Calculated properties

## SiO2/Si(110), Si atom (bonded to 1 F at 1.59 Å, 2 O at 1.60 to 1.61 Å and 1 Si at 2.32 Å; bonded to the added F; 1.3 Å into the amorphous SiO2 from the interface) at a Si dangling bond (backed by two O and one Si) with added F (charge 0; 1.7 Å into the amorphous SiO2 from the interface) in a stack
PBEsol ΔSCF on HSE06 geometries results
remark: atoms' shifts narrowly missed their lab check; one small model of the interface; the frozen core made Si's shifts 12% too large in test molecules
ΔBE (Si 2p, same atom, with defect minus without): 0.77 eV
initial-state contribution to the Si 2p core-level shift relative to the same atom without the defect: 0.58 eV
final-state component of the Si 2p CLS vs. the same atom in the defect-free cell: 0.19 eV

## orthorhombic Hf0.5Zr0.5O2(100) film on an amorphous SiO2 substrate, Si atom (bonded to 1 H at 1.57 Å, 2 O at 1.61 to 1.67 Å and 1 Zr at 2.83 Å; bonded to the added H; 0.2 Å into the amorphous SiO2 from the interface) at an O vacancy with added H (charge -1; 0.3 Å into the amorphous SiO2 from the interface) in a stack
r2SCAN ΔSCF on HSE06 geometries results
remark: atoms' shifts narrowly missed their lab check; one small model of the interface; the alloy is an ordered stand-in; atoms move off their sites; the frozen core made Si's shifts 12% too large in test molecules
ΔBE(Si 2p) vs. the interior mean of defect-free amorphous SiO2: -2.42 eV

## monoclinic-phase (001) HfO2 on top of a-SiO2, Si atom (bonded to 4 O at 1.62 to 1.66 Å; 2.7 Å from the defect's centre; 4.4 Å into the amorphous SiO2 from the interface) at an O vacancy (charge +2; 6.2 Å into the amorphous SiO2 from the interface) in a stack
PBEsol ΔSCF on HSE06 geometries results
remark: atoms' shifts narrowly missed their lab check; one small model of the interface; includes a wider rearrangement of the stack; atoms move off their sites; the frozen core made Si's shifts 12% too large in test molecules; not converged with the cell's size
ΔBE (Si 2p, same atom, with defect minus without): 0.75 eV
initial-state contribution to the Si 2p core-level shift relative to the same atom without the defect: 0.82 eV

## 4H-SiC(11-20) surface covered with nitrided SiO2, Si atom (bonded to 3 O at 1.60 to 1.66 Å and 1 C at 1.91 Å; 4.6 Å from the defect's centre; 0.8 Å into the amorphous SiO2 from the interface) at interstitial H (charge +1; at the interface) in a stack
HSE06 ΔSCF results
remark: atoms' shifts narrowly missed their lab check; one small model of the interface; the frozen core made Si's shifts 12% too large in test molecules
ΔBE (Si 2p, same atom, with defect minus without): 0.47 eV